First-principles data

Crystal, Symmetry, Case, Theory, Remark, Result
cubic tungsten, #229, "Hf_W at the 1/2⟨111⟩ edge dislocation, slip vector 1/2⟨111⟩ on (110), line sense along ⟨112⟩, one defect per 7.7 Å of dislocation length", PBEsol, the same calculation in r2SCAN missed its lab check, dislocation binding energy E_b (E_b > 0 means attraction) 0.98 eV
cubic silicon carbide, #216, "N_C at the Si core of the 30° Shockley partial dislocation, Burgers vector 1/6⟨112⟩, line along ⟨110⟩, glide plane (111), core structure: glide set, with its core atoms paired along the line, one defect per 12.3 Å of line", r2SCAN, this method missed its lab check in Si, "defect–dislocation binding energy for q = +1, positive for attraction 0.28 eV"
cubic tantalum, #229, "substitutional Zr on the Ta site at the 1/2⟨111⟩ 71° mixed dislocation, slip vector 1/2⟨111⟩ on (110), line sense along ⟨111⟩, one defect per 8.5 Å of dislocation length", r2SCAN on PBEsol geometries, this method missed its lab check, dislocation binding energy E_b (E_b > 0 means attraction) 0.57 eV
cubic gallium arsenide, #216, "O replacing As at the Ga-core Frank partial of vacancy type, partial with b = 1/3⟨111⟩ bounding a (111) stacking fault, ξ ∥ ⟨110⟩, lowest-energy core of those found, 1 defect per 16.0 Å of line length", dielectric-dependent r2SCAN hybrid on r2SCAN geometries, "the same calculation in r2SCAN missed its lab check in Si; includes the potential of a charged line, which depends on the cell", "defect–dislocation binding energy for q = +1, positive for attraction 0.97 eV"
cubic gallium antimonide, #216, "O_Sb at the Ga core of the 90° Shockley partial dislocation, Burgers vector 1/6⟨112⟩, line along ⟨110⟩, glide plane (111), core structure: glide set, with the double-period reconstruction, one defect per 17.3 Å of line", HSE06 on r2SCAN geometries, "the same calculation in r2SCAN missed its lab check in Si; includes the potential of a charged line, which depends on the cell; an electronic state is unsure", "defect–dislocation binding energy at midgap E_F, q = +1 at the core and q = -1 in the bulk, positive for attraction 1.17 eV; defect–dislocation binding energy for q = +1, positive for attraction 1.17 eV; defect–dislocation binding energy for q = -1, positive for attraction 1.03 eV"
ZnS, F-43m, "S on Zn's site at the S core of the 30° Shockley partial, Burgers vector 1/6⟨112⟩, line along ⟨110⟩, glide plane (111), core structure: glide set, unreconstructed, one defect per 15.2 Å of line", r2SCAN, "this method missed its lab check in Si; the clean core has a lower form, which was corrected for; the core shifts or is rebuilt, so it depends on the defects' spacing", "defect–dislocation binding energy for q = 0, positive for attraction 1.25 eV; defect–dislocation binding energy for q = +1, positive for attraction 1.99 eV; defect–dislocation binding energy for q = -1, positive for attraction 0.50 eV; defect–dislocation binding energy for q = -2, positive for attraction 0.34 eV"
hexagonal gallium nitride, #186, "lithium on the gallium site at the undissociated basal-plane screw dislocation, Burgers vector 1/3⟨11-20⟩, line along ⟨11-20⟩, core structure: shuffle set, in the middle of a six-membered ring, one defect per 12.7 Å of line", HSE06 on r2SCAN geometries, the same calculation in r2SCAN missed its lab check in Si, "dislocation binding energy for a Fermi level 0.16 eV above the valence band maximum, positive if attractive 1.81 eV; dislocation binding energy for a Fermi level 2.98 eV above the valence band maximum, positive if attractive 1.01 eV"
cubic silicon, #227, "As_Si at the vacancy-type Frank partial, Burgers vector 1/3⟨111⟩, line along ⟨110⟩, fault plane (111), core structure: 5/7 ring, with every atom fourfold, one defect per 15.4 Å of line", dielectric-dependent r2SCAN hybrid on r2SCAN geometries, the same calculation in r2SCAN missed its lab check, "defect–dislocation binding energy for q = +1, positive for attraction 0.36 eV"
cubic zinc selenide, #216, "indium on the zinc sublattice at the Zn-core 30° Shockley partial dislocation, Burgers vector 1/6⟨112⟩, line along ⟨110⟩, glide plane (111), core structure: glide set, unreconstructed, one defect per 16.0 Å of line", dielectric-dependent r2SCAN hybrid on r2SCAN geometries, "the same calculation in r2SCAN missed its lab check in Si; only the best place tried, as it's hardly bound or is repelled; includes the potential of a charged line, which depends on the cell", "defect–dislocation binding energy at midgap E_F, q = -1 at the core and q = +1 in the bulk, positive for attraction -0.12 eV"
hexagonal titanium, #194, "tantalum on the titanium site at the prism-plane a-type edge dislocation, Burgers vector b = 1/3⟨11-20⟩, dislocation line ∥ [0001], glide plane (1-100), defect spacing along the line 9.2 Å", PBEsol, the same calculation in r2SCAN missed its lab check in other metals, dislocation binding energy E_b (E_b > 0 means attraction) 0.20 eV
cubic gallium phosphide, #216, "Li interstitial at the Ga core of the perfect 60° dislocation, Burgers vector 1/2⟨110⟩, line along ⟨110⟩, glide plane (111), core structure: glide set, with a 5/7 ring and a single period, one defect per 15.4 Å of line", r2SCAN, "this method missed its lab check in Si; the core shifts or is rebuilt, so it depends on the defects' spacing; includes the potential of a charged line, which depends on the cell", "dislocation binding energy for a Fermi level 0.22 eV above the valence band maximum, positive if attractive 0.03 eV; dislocation binding energy for a Fermi level 1.11 eV above the valence band maximum, positive if attractive 0.72 eV"
cubic indium phosphide, #216, "sulfur on the phosphorus sublattice at the P-core 90° Shockley partial dislocation, Burgers vector 1/6⟨112⟩, line along ⟨110⟩, glide plane (111), core structure: glide set, with the double-period reconstruction, one defect per 16.7 Å of line", r2SCAN, "this method missed its lab check in Si; includes the potential of a charged line, which depends on the cell", "dislocation binding energy for a Fermi level 0.49 eV above the valence band maximum, positive if attractive 0.00 eV; dislocation binding energy for a Fermi level 1.03 eV above the valence band maximum, positive if attractive 1.00 eV"
hexagonal zirconium, #194, "Zr vacancy at the pure-edge prismatic dislocation with an ⟨a⟩ Burgers vector, Burgers vector b = 1/3⟨11-20⟩, dislocation line ∥ [0001], glide plane (1-100), defect spacing along the line 10.2 Å", r2SCAN on PBEsol geometries, this method missed its lab check in other metals, dislocation binding energy E_b (E_b > 0 means attraction) 1.96 eV
C, Fd-3m, "interstitial O at the 30° Shockley partial, Burgers vector 1/6⟨112⟩, line along ⟨110⟩, glide plane (111), core structure: glide set, with its core atoms paired along the line, one defect per 10.1 Å of line", r2SCAN, this method missed its lab check in Si, "dislocation binding energy for a Fermi level 0.07 eV above the valence band maximum, positive if attractive 5.00 eV; dislocation binding energy for a Fermi level 4.16 eV above the valence band maximum, positive if attractive 5.00 eV"
cubic germanium, #227, "Cl on an interstitial site at the 90° Lomer dislocation, Burgers vector 1/2⟨110⟩, line along ⟨110⟩, glide plane (001), core structure: 5/7 ring, one defect per 16.1 Å of line", HSE06 on r2SCAN geometries, the same calculation in r2SCAN missed its lab check in Si; an electronic state is unsure; the crystal between the cell's cores is strongly sheared, "defect–dislocation binding energy for q = +1, positive for attraction 2.31 eV"
ZnO, P63mc, "Cu on Zn's site at the threading mixed (a+c) dislocation, Burgers vector 1/3⟨11-23⟩, line along [0001], glide plane (1-100), lowest core structure found, one defect per 10.4 Å of line", dielectric-dependent r2SCAN hybrid on r2SCAN geometries, the same calculation in r2SCAN missed its lab check in Si; may not be converged with the cell's size, "defect–dislocation binding energy for q = 0, positive for attraction 0.81 eV"